Calculated properties

Formula, Space group, System, Theory, Remark, Result
Ru, P6₃/mmc, "suspended (112̄0)-oriented film, 0.68 nm in thickness,, 5 atomic planes, ordered array of 5 H adatoms per nm² on the upper surface, at 300 K, current flow in the [0001] direction", RPBE on rescaled r²SCAN geometries, not checked against measurements; functionals differ widely on its moments, Sharvin conductance per width GSh/W at a Fermi-level offset of -0.2 eV 9.16 G₀/nm; Sharvin conductance per width GSh/W at a Fermi-level offset of -0.1 eV 8.87 G₀/nm; Sharvin conductance per width GSh/W at a Fermi-level offset of +0.1 eV 8.35 G₀/nm; Sharvin conductance per width GSh/W at a Fermi-level offset of +0.2 eV 9.31 G₀/nm
AlCu₃, Pmmn, "suspended (100)-oriented film, 1.26 nm in thickness,, with a the shorter of a and b, 6 atomic layers, 300 K, current flowing along [010]", PBEsol on rescaled r²SCAN geometries, not checked against measurements, "width-normalized ballistic conductance 14.3 G₀/nm; area-specific ballistic conductance G_bal/A 0.886 ×10¹⁵ S/m²; ballistic conductance per area normalized to the bulk value 0.922; conductivity ratio σ/σ_bulk assuming equal, constant relaxation times 0.776"
AsNb, I4₁md, "suspended (001)-oriented film, 4.12 nm in thickness,, non-symmetric slab, 28 layers of atoms with niobium topmost, at 300 K, current parallel to the less resistive <100> axis in the film plane", r2SCAN, "not checked against measurements; magnetic here, unlike the bulk, perhaps spuriously; very sensitive to the Fermi level", Sharvin conductance per width GSh/W at a Fermi-level offset of -0.2 eV 12.9 G₀/nm; Sharvin conductance per width GSh/W at a Fermi-level offset of -0.1 eV 10.1 G₀/nm; Sharvin conductance per width GSh/W at a Fermi-level offset of +0.1 eV 6.82 G₀/nm; Sharvin conductance per width GSh/W at a Fermi-level offset of +0.2 eV 7.93 G₀/nm
AlRu, Pm3̄m, "suspended (111)-oriented film, 1.12 nm in thickness,, 13 atomic layers thick, Al-terminated top and bottom, top side covered with 6.5 ordered F adatoms per nm², current in the [12̄1] direction at 300 K", RPBE on rescaled r²SCAN geometries, not checked against measurements, "width-normalized ballistic conductance 10.9 G₀/nm; area-specific ballistic conductance G_bal/A 0.747 ×10¹⁵ S/m²; ballistic conductance per area normalized to the bulk value 0.561; conductivity ratio σ/σ_bulk assuming equal, constant relaxation times 0.283; ballistic conductance normalized to the clean-film value in the same crystallographic direction 1.09"
OsSi, Pm-3m, "free-standing 0.73 nm thick (100) film, 5 atomic layers, both faces Si-terminated, 300 K, current along [011]", PBEsol + non-self-consistent spin-orbit coupling on rescaled r²SCAN geometries, not checked against measurements; a lower magnetic state may have been missed; functionals differ widely on its moments, "width-normalized ballistic conductance 7.88 G₀/nm; area-specific ballistic conductance G_bal/A 0.831 ×10¹⁵ S/m²; ballistic conductance per area normalized to the bulk value 2.43; conductivity ratio σ/σ_bulk assuming equal, constant relaxation times 0.940"
W, Im3̄m, "suspended (110)-oriented film, 4.94 nm in thickness,, 22-layer slab at 300 K, current in the [001] direction", RPBE on rescaled r²SCAN geometries, not checked against measurements, Sharvin conductance per width GSh/W at a Fermi-level offset of -0.2 eV 56.9 G₀/nm; Sharvin conductance per width GSh/W at a Fermi-level offset of -0.1 eV 56.7 G₀/nm; Sharvin conductance per width GSh/W at a Fermi-level offset of +0.1 eV 65.7 G₀/nm; Sharvin conductance per width GSh/W at a Fermi-level offset of +0.2 eV 72.0 G₀/nm
CTa, Fm3̄m, "suspended (110)-oriented film, 1.11 nm in thickness,, 7-layer slab at 300 K, current in the [11̄0] direction", PBEsol on rescaled r²SCAN geometries, not checked against measurements, "width-normalized ballistic conductance 8.99 G₀/nm; area-specific ballistic conductance G_bal/A 0.633 ×10¹⁵ S/m²; ballistic conductance per area normalized to the bulk value 0.585; conductivity ratio σ/σ_bulk assuming equal, constant relaxation times 0.293"
NbP, I4₁md, "suspended (112)-oriented film, 1.09 nm in thickness,, 10-atomic-layer slab with inequivalent surfaces, ordered F overlayer adsorbed on the Nb-terminated top at a coverage of 3.4 atoms nm⁻², current in the [111̄] direction at 300 K", PBEsol + non-self-consistent spin-orbit coupling on rescaled r²SCAN geometries, not checked against measurements; functionals differ widely on its moments, Sharvin conductance per width GSh/W at a Fermi-level offset of -0.2 eV 1.84 G₀/nm; Sharvin conductance per width GSh/W at a Fermi-level offset of -0.1 eV 2.12 G₀/nm; Sharvin conductance per width GSh/W at a Fermi-level offset of +0.1 eV 2.49 G₀/nm; Sharvin conductance per width GSh/W at a Fermi-level offset of +0.2 eV 2.53 G₀/nm
Al₃Ni₂, P3̄m1, "suspended (112̄0)-oriented film, 0.2 nm in thickness,, 1 monolayer, 300 K, transport along [11̄00]", RPBE on rescaled r²SCAN geometries, not checked against measurements, "width-normalized ballistic conductance 2.99 G₀/nm; area-specific ballistic conductance G_bal/A 1.14 ×10¹⁵ S/m²; ballistic conductance per area normalized to the bulk value 1.95; conductivity ratio σ/σ_bulk assuming equal, constant relaxation times 1.34"
Al₃Pt₂, P3̄m1, "suspended (011̄2)-oriented film, 0.21 nm in thickness,, 3-layer slab at 300 K, current in the [011̄1̄] direction", PBEsol + non-self-consistent spin-orbit coupling on rescaled r²SCAN geometries, not checked against measurements; very sensitive to the Fermi level, Sharvin conductance per width GSh/W at a Fermi-level offset of -0.2 eV 0.419 G₀/nm; Sharvin conductance per width GSh/W at a Fermi-level offset of -0.1 eV 0.392 G₀/nm; Sharvin conductance per width GSh/W at a Fermi-level offset of +0.1 eV 1.08 G₀/nm; Sharvin conductance per width GSh/W at a Fermi-level offset of +0.2 eV 1.43 G₀/nm
Al₃Ti, I4/mmm, "suspended (101)-oriented film, 2.88 nm in thickness,, Al3Ti-type (D022), 33 atomic planes, Al termination on both sides, truncated 0.87 Å above the next Al layer, 300 K, transport direction [11̄1̄]", PBEsol on rescaled r²SCAN geometries, not checked against measurements, "width-normalized ballistic conductance 15.4 G₀/nm; area-specific ballistic conductance G_bal/A 0.415 ×10¹⁵ S/m²; ballistic conductance per area normalized to the bulk value 0.807; conductivity ratio σ/σ_bulk assuming equal, constant relaxation times 0.662"
Al₃Os₂, I4/mmm, "suspended (101)-oriented film, 0.36 nm in thickness,, [11̄1̄] transport at 300 K, 6-atomic-layer slab with two Al-terminated surfaces, each cleaved 0.59 Å above the underlying Al layer", r2SCAN, not checked against measurements, Sharvin conductance per width GSh/W at a Fermi-level offset of -0.2 eV 0.893 G₀/nm; Sharvin conductance per width GSh/W at a Fermi-level offset of -0.1 eV 1.09 G₀/nm; Sharvin conductance per width GSh/W at a Fermi-level offset of +0.1 eV 1.36 G₀/nm; Sharvin conductance per width GSh/W at a Fermi-level offset of +0.2 eV 0.989 G₀/nm